DFT results

According to r2SCAN+rVV10, Zn2 cluster on Ag(111) (unreacted with the surface) (remark: this method missed its lab check) has an E_upright/heaped − E_flat of 0.71 eV.
At the r2SCAN+rVV10 level, a cluster of 4 In atoms on a 4H-SiC(0001) surface whose top-layer Si atoms are each terminated by a single H (unreacted with the surface) (remark: this method missed its lab check; a larger cell may hold a lower, longer shape) shows an E_upright/heaped − E_flat of 0.41 eV.
According to HSE06+D3(BJ)//r2SCAN+rVV10, a 6-atom Mg cluster on hydroxylated monoclinic HfO2(-111), with 2.3 terminal OH and 2.3 bridging OH per nm² (unreacted with the surface) (remark: the same calculation in r2SCAN+rVV10 missed its lab check; the flat form isn't level) has an E_upright/heaped − E_flat of -0.27 eV.
According to r2SCAN+rVV10, a 6-atom Pd cluster on Ir(111) (unreacted with the surface) (remark: this method missed its lab check; a larger cell may hold a lower, longer shape) has an E_upright/heaped − E_flat of 1.19 eV.
At the DFT-PBEsol level, an adsorbed titanium cluster of 5 atoms on single-layer MoSe2 (unreacted with the surface) (remark: the same calculation in r2SCAN+rVV10 missed its lab check; rests on an intact structure that is metastable against reacting with the surface) shows an E_upright/heaped − E_flat of 0.00 eV.
At the r2SCAN+rVV10 level, a 4-atom Co cluster on clean h-La2O3(0001) (unreacted with the surface) (remark: this method missed its lab check) shows an E_upright/heaped − E_flat of -0.18 eV.
According to RPBE, Sb3 cluster on Rh(111) (unreacted with the surface) (remark: the same calculation in r2SCAN+rVV10 missed its lab check) has an E_upright/heaped − E_flat of 2.76 eV.
At the r2SCAN+rVV10 level, the Ta_n cluster (n = 4) on silylated α-cristobalite SiO2(101) (OSiMe3 coverage 2.4 nm⁻², OH coverage 2.4 nm⁻²) (unreacted with the surface) (remark: this method missed its lab check; may include a change of the surface itself; an atom lies within the surface; the two forms lie at unlike depths, so it's no preference of shape; rests on an intact structure that is metastable against reacting with the surface; the flat form isn't level) shows an E_upright/heaped − E_flat of -0.27 eV.